First-principles data

compound	symmetry	system	experiment	theory	remark	result
amorphous InGaZnO<sub>4</sub> with a low mass density of 4.75 g cm⁻³	-	H atom (neighbours In at 1.70 Å (which has 3 O); nearest O at 3.18 and 3.24 Å; H at 2.27 Å) at an O vacancy holding two H (charge 0; as two H on metals; the missing O was bonded to 2 In and 1 Ga; nearest metals Ga at 1.9 Å, In at 2.3 Å, In at 2.3 Å, In at 3.5 Å and Zn at 4.0 Å)	-	HSE06 on r²SCAN geometries	such values missed their lab check, which had only other elements; a learned potential made the glass	quadrupole coupling C_Q of ²H 0.067 MHz; field-gradient asymmetry η 0.01
Au<sub>3</sub>Ca<sub>5</sub>	I4/mcm	cell and coordinates from the r²SCAN meta-GGA	-	r²SCAN + SOC + Boltzmann transport with a constant relaxation time	the same calculation in r2SCAN missed its lab check on Hall coefficients for a constant mean free path; a component's sign depends on the scattering that is assumed	ordinary weak-field Hall coefficient at 295 K (negative if electron-like) (field along a) -12.7 ×10⁻¹⁰ m³/C; ordinary weak-field Hall coefficient at 295 K (negative if electron-like) (field along c) -1.15 ×10⁻¹⁰ m³/C; ordinary weak-field Hall coefficient at 295 K (negative if electron-like) (averaged over directions) -8.87 ×10⁻¹⁰ m³/C
surface-fluorinated monoclinic ZrO<sub>2</sub>(-111) (F coverage: 18.0 atoms/nm²)	-	reaction Zr* + 4 F* + SiH4(g) → Zr vacancy + ZrHF3(g) + SiH3F(g) at a top Zr atom (originally bonded to already come out onto the surface, 6.4 Å from its site, and has 6 F), restructured surface, 1.33 nm² supercell	-	r²SCAN+rVV10	this method missed its lab check on which materials etch; the surface has many rebuilt forms, and lower ones may exist; the surface is metastable, as it has a lower form	overall reaction energy per atom removed 3.62 eV
clean CoSi<sub>2</sub>(111) surface with Si–Co–Si trilayer termination	-	C atom (bonded to 3 H and N; one of 4 alike) of intact adsorbed SiMe2(NMe2)2, adsorption density 0.91 nm⁻²	-	r²SCAN ΔSCF on r²SCAN+rVV10 geometries	its lab check passed, but had no case like this; the hole is probably overscreened in this small cell	core-level C 1s binding energy (from the Fermi level, calibrated to one measured line) 285.89 eV
reaction GeF(OH)<sub>3</sub>(g) + e⁻ → GeF(OH)<sub>2</sub>(g) + OH⁻(g)	-	-	-	ωB97M-V//ωB97X-D3(BJ)	not checked against measurements	thermochemical threshold energy at 0 K 2.68 eV
amorphous indium gallium zinc oxide with an atomic ratio of In:Ga:Zn = 5:1:3	-	O atom (bonded to 2 In, 1 Ga and 1 Zn; 3.81 Å from the defect) at interstitial H (charge -1; as a hydroxyl; nearest metals Zn at 2.4 Å, In at 2.5 Å, In at 2.6 Å, In at 2.9 Å and In at 3.1 Å)	-	r2SCAN	such values missed their lab check; a learned potential made the glass; it may ionize in a larger cell; metals trap two of the electrons, and in HSE06 such forms are almost never as stable as charge +1; includes a lasting rearrangement of the glass	quadrupole coupling C_Q of ¹⁷O 0.66 MHz; field-gradient asymmetry η 0.63
D03 LaMg<sub>3</sub>	-	-	a = 7.478 Å (D0_3)	RPBE	-	lattice constant a 7.594 Å
amorphous Ga2O3	-	O atom (bonded to 3 Ga; 3.35 Å from the defect) at an O vacancy holding two H (charge +2; as one H on metal and a hydroxyl; the missing O was bonded to 3 Ga; nearest metals Ga at 1.8 Å, Ga at 1.9 Å, Ga at 2.4 Å, Ga at 3.1 Å and Ga at 3.5 Å)	-	r2SCAN	such values missed their lab check; a learned potential made the glass	quadrupole coupling C_Q of ¹⁷O 6.10 MHz; field-gradient asymmetry η 0.36
(0001) face of ruthenium with 25% of its hcp hollows filled by oxygen in a 2×2 superstructure	-	C atom (bonded to 3 H and C) of intact adsorbed MeCHO, adsorption density 0.99 nm⁻²	-	RPBE ΔSCF on r²SCAN+rVV10 geometries	not checked against measurements; the hole is probably overscreened in this small cell	core-level C 1s binding-energy shift (relative to C bonded to 3 H and C in gaseous MeCHO, after adding the adsorbate-free surface's work function) -0.77 eV
amorphous indium gallium zinc oxide with an atomic ratio of In:Ga:Zn = 4:1:1	-	O atom (neighbours In at 2.10 Å (which has 5 O), In at 2.15 Å (5 O), In at 2.18 Å (4 O); 2.34 Å from the defect) at an O vacancy holding one H (charge -1; as H on metal; the missing O was bonded to 2 In, 1 Ga and 1 Zn; nearest metals Zn at 1.8 Å, In at 1.8 Å, Zn at 2.5 Å, In at 2.7 Å and In at 3.5 Å)	-	LAK ΔSCF on r²SCAN geometries	not checked against measurements; a learned potential made the glass; it may ionize in a larger cell; metals trap two of the electrons, and in HSE06 such forms are almost never as stable as charge +1; without the cell's charged background, about 0.2 eV higher per unit of positive charge	core-level O 1s binding-energy shift (relative to its element's mean in the defect-free film) -0.99 eV
quartz (O<sub>2</sub>Si)	P3<sub>2</sub>21	carbon substitutional on silicon, charge +1, spin 1/2, about C1 symmetry, nucleus: Si with 4 O at 1.61 to 1.62 Å, 4.18 Å from the atom with the most spin	-	r²SCAN on HSE06 geometries	the isotropic part lacks core polarization	isotropic ²⁹Si hyperfine coupling a 1.43 MHz; axial ²⁹Si hyperfine coupling b (A∥ = a + 2b) -0.16 MHz
rutile-structured TiO<sub>2</sub> with 2 scandium substituted for titanium and 2 interstitially incorporated lithium per 8 formula units	-	lowest-energy configuration found, relaxed to zero stress, space group C2, parent rutile axes with a ≤ b	-	PBEsol	the same calculation in PBEsol on the r2SCAN+rVV10 structure missed its lab check	optical permittivity along a 5.63; optical permittivity along b 5.76; optical permittivity along c 6.54